The Fe(Ga)–C(O) center in monoclinic gallium oxide (charge +1, spin 2, on the Ga site with 6 O at a mean 2.00 Å and the O site with 3 Ga at a mean 1.87 Å, about Cs symmetry, nucleus: O with 2 Ga at 1.84 to 1.95 Å and 1 Fe at 1.93 Å, 1.93 Å from the atom with the most spin, mean of 2 alike) was studied in HSE06 hybrid DFT (remark: may be spin-contaminated), where its isotropic hyperfine interaction with the oxygen-17 nucleus equals -16.4 MHz, its ¹⁷O dipolar hyperfine coupling T (A∥ = a_iso + 2T) equals 2.17 MHz, its e²qQ/h for ¹⁷O equals 4.08 MHz, its asymmetry parameter of the electric-field-gradient (EFG) tensor equals 0.55, its net spin within the atom's Voronoi cell equals 0.128 electrons and its N_s↑ − N_s↓ in the atom's PAW sphere equals 0.008 electrons.
The V(Y)–V(O) center in cubic yttrium oxide (Ia3̄) (charge -2, spin 1/2, on the Y site with 6 O at a mean 2.28 Å, about C1 symmetry, nucleus: O with 4 Y at 2.25 to 2.30 Å, 6.26 Å from the atom with the most spin) was studied in HSE06 hybrid DFT, where its isotropic hyperfine interaction with the oxygen-17 nucleus equals -9.89 MHz, its ¹⁷O dipolar hyperfine coupling T (A∥ = a_iso + 2T) equals -1.61 MHz, its e²qQ/h for ¹⁷O equals -0.80 MHz, its asymmetry parameter of the electric-field-gradient (EFG) tensor equals 0.81, its net spin within the atom's Voronoi cell equals 0.011 electrons and its N_s↑ − N_s↓ in the atom's PAW sphere equals 0.001 electrons.
The F(O)–C(O) center in orthorhombic hafnium oxide (Pca2₁) (charge 0, spin 1/2, on the O site with 3 Hf at a mean 2.10 Å and the O site with 4 Hf at a mean 2.18 Å, about C1 symmetry, nucleus: O with 3 Hf at 2.07 to 2.12 Å, 4.27 Å from the atom with the most spin) was studied in HSE06 hybrid DFT (remark: this charge is never the stable one; the electron may be partly the host's own), where its isotropic hyperfine interaction with the oxygen-17 nucleus equals -11.0 MHz, its ¹⁷O dipolar hyperfine coupling T (A∥ = a_iso + 2T) equals -3.06 MHz, its e²qQ/h for ¹⁷O equals 1.85 MHz, its asymmetry parameter of the electric-field-gradient (EFG) tensor equals 0.57, its net spin within the atom's Voronoi cell equals 0.017 electrons and its N_s↑ − N_s↓ in the atom's PAW sphere equals 0.001 electrons.
The Ni(Zr) defect in monoclinic zirconia (charge 0, spin 1, about C1 symmetry, nucleus: O with 1 Ni at 2.18 Å and 2 Zr at 2.25 to 2.28 Å, 2.18 Å from the atom with the most spin) was studied in HSE06 hybrid DFT (remark: a lower, rearranged state exists), where its isotropic hyperfine interaction with the oxygen-17 nucleus equals -45.4 MHz, its ¹⁷O dipolar hyperfine coupling T (A∥ = a_iso + 2T) equals -63.5 MHz, its e²qQ/h for ¹⁷O equals -15.0 MHz, its asymmetry parameter of the electric-field-gradient (EFG) tensor equals 0.18, its net spin within the atom's Voronoi cell equals 0.962 electrons and its N_s↑ − N_s↓ in the atom's PAW sphere equals 0.018 electrons.
Within DD-PBE0 on HSE06 geometries, the Ta(Hf) defect in HZO (Pc) (polar orthorhombic phase, Hf and Zr in alternate (001) planes, charge -1, spin 1, about C1 symmetry, nucleus: O with 2 Zr at 2.03 to 2.17 Å and 1 Hf at 2.10 Å, 3.57 Å from the atom with the most spin) is found to have an isotropic hyperfine interaction with the oxygen-17 nucleus of -5.50 MHz, a ¹⁷O dipolar hyperfine coupling T (A∥ = a_iso + 2T) of -1.08 MHz, an e²qQ/h for ¹⁷O of 1.44 MHz and a net spin within the atom's Voronoi cell of 0.027 electrons.
Hf on Al's site next to N on O's site in α-Al2O3 (R-3c) (charge +1, spin 1/2, about C1 symmetry, nucleus: O with 4 Al at 1.86 to 1.98 Å, 2.66 Å from the atom with the most spin) was studied in r2SCAN on HSE06 geometries (remark: in a test radical the isotropic part was over 25% off the all-electron value), where its isotropic hyperfine interaction with the oxygen-17 nucleus equals -4.50 MHz and its ¹⁷O dipolar hyperfine coupling T (A∥ = a_iso + 2T) equals -4.36 MHz.
The Ge(Si)–Ga(Si) center in quartz (silica) (P3₂21) (charge +1, spin 1, about C1 symmetry, nucleus: O with 1 Si at 1.61 Å and 1 Ga at 1.74 Å, 2.82 Å from the atom with the most spin) was studied in r2SCAN on HSE06 geometries (remark: in a test radical the isotropic part was over 25% off the all-electron value), where its isotropic hyperfine interaction with the oxygen-17 nucleus equals -7.68 MHz and its ¹⁷O dipolar hyperfine coupling T (A∥ = a_iso + 2T) equals 6.06 MHz.
Vanadium on the magnesium site in B1 magnesium oxide (charge +1, spin 1, about D4h symmetry, nucleus: O with 1 V at 2.02 Å and 5 Mg at 2.13 to 2.21 Å, 2.02 Å from the atom with the most spin, mean of 4 alike) was studied in DD-PBE0 on HSE06 geometries, where its isotropic hyperfine interaction with the oxygen-17 nucleus equals 1.50 MHz, its ¹⁷O dipolar hyperfine coupling T (A∥ = a_iso + 2T) equals -2.25 MHz and its net spin within the atom's Voronoi cell equals 0.014 electrons.
Within HSE06 hybrid DFT, Y on Ge's site in rutile GeO2 (P42/mnm) (charge 0, spin 1/2, about Cs symmetry, nucleus: O with 2 Ge at 1.93 to 1.96 Å and 1 Y at 2.30 Å, with the most spin) is found to have an isotropic hyperfine interaction with the oxygen-17 nucleus of -51.5 MHz, a ¹⁷O dipolar hyperfine coupling T (A∥ = a_iso + 2T) of -121 MHz, an e²qQ/h for ¹⁷O of -11.9 MHz, an asymmetry parameter of the electric-field-gradient (EFG) tensor of 0.78, a net spin within the atom's Voronoi cell of 0.789 electrons and a N_s↑ − N_s↓ in the atom's PAW sphere of 0.012 electrons.
The Hᵢ–Al(Ti) center in rutile titanium dioxide (charge +1, spin 1/2, about C1 symmetry, nucleus: O with 2 Ti at 1.86 to 2.06 Å and 1 Al at 1.90 Å, 2.66 Å from the atom with the most spin) was studied in r2SCAN on HSE06 geometries (remark: in a test radical the isotropic part was over 25% off the all-electron value), where its isotropic hyperfine interaction with the oxygen-17 nucleus equals -8.14 MHz and its ¹⁷O dipolar hyperfine coupling T (A∥ = a_iso + 2T) equals -6.60 MHz.
The P(Si)–B(Si) center in tetragonal hafnium silicate (I4₁/amd) (charge -1, spin 1/2, about C1 symmetry, nucleus: O with 1 P at 1.60 Å and 2 Hf at 2.21 to 2.28 Å, 1.6 Å from the atom with the most spin) was studied in HSE06 hybrid DFT (remark: this charge is never the stable one), where its isotropic hyperfine interaction with the oxygen-17 nucleus equals -15.6 MHz, its ¹⁷O dipolar hyperfine coupling T (A∥ = a_iso + 2T) equals -3.84 MHz, its e²qQ/h for ¹⁷O equals -5.76 MHz, its asymmetry parameter of the electric-field-gradient (EFG) tensor equals 0.40, its net spin within the atom's Voronoi cell equals 0.023 electrons and its N_s↑ − N_s↓ in the atom's PAW sphere equals 0.002 electrons.
Within HSE06 hybrid DFT, a vacancy of O next to a vacancy of Si in ZrSiO4 (I41/amd) (charge -3, spin 1/2, about Cs symmetry, nucleus: O with 1 Si at 1.63 Å and 2 Zr at 2.16 to 2.23 Å, 2.23 Å from the atom with the most spin) is found to have an isotropic hyperfine interaction with the oxygen-17 nucleus of -5.33 MHz, a ¹⁷O dipolar hyperfine coupling T (A∥ = a_iso + 2T) of -0.34 MHz, an e²qQ/h for ¹⁷O of -2.94 MHz, an asymmetry parameter of the electric-field-gradient (EFG) tensor of 0.70, a net spin within the atom's Voronoi cell of 0.007 electrons and a local p-channel spin population (PAW-sphere projection) of -0.002 electrons.